atomistic model 3 of SiO₂ on the (001) surface of silicon, Si atom (bonded to 1 H at 1.48 Å and 3 Si at 2.31 to 2.33 Å; bonded to the added H; 2.1 Å into the Si from the interface) at a Si vacancy with added 3 H (charge 0; spin moment 1 μB; 3.3 Å into the Si from the interface) in a stack
functional: r2SCAN ΔSCF on HSE06 geometries
remark: atoms' shifts narrowly missed their lab check; one small model of the interface; the mean of any spin-split line; the frozen core made Si's shifts 12% too large in test molecules
Si 2p XPS chemical shift from the mean binding energy inside the defect-free silicon: -0.16 eV

amorphous HfO₂/amorphous SiO₂ heterostructure, Si atom (bonded to 1 H at 1.45 Å and 3 O at 1.63 to 1.64 Å; bonded to the added H; 0.6 Å into the amorphous SiO2 from the interface) at interstitial H (charge -1; 1.5 Å into the amorphous SiO2 from the interface) in a stack
functional: PBEsol ΔSCF on HSE06 geometries
remark: atoms' shifts narrowly missed their lab check; one small model of the interface; the frozen core made Si's shifts 12% too large in test molecules
Si 2p BE shift vs. the same atom without the defect: -1.19 eV
Si 2p chemical shift due to initial-state effects, relative to the same atom in the defect-free system: -1.09 eV
final-state (screening) contribution to the Si 2p binding energy shift relative to the same atom in the defect-free structure: -0.10 eV

4H-SiC(11̄00)/SiO₂ interface structure, Si atom (bonded to 4 O at 1.59 to 1.77 Å; 3.9 Å from the defect's centre; 3.0 Å into the amorphous SiO2 from the interface) at an O vacancy (charge +2; 4.6 Å into the amorphous SiO2 from the interface) in a stack
functional: HSE06 ΔSCF
remark: atoms' shifts narrowly missed their lab check; one small model of the interface; atoms move off their sites; the frozen core made Si's shifts 12% too large in test molecules; includes this model's interface dipole; not converged with the cell's size
Si 2p XPS peak shift toward higher binding energy relative to the mean line inside defect-free 4H-SiC: 3.81 eV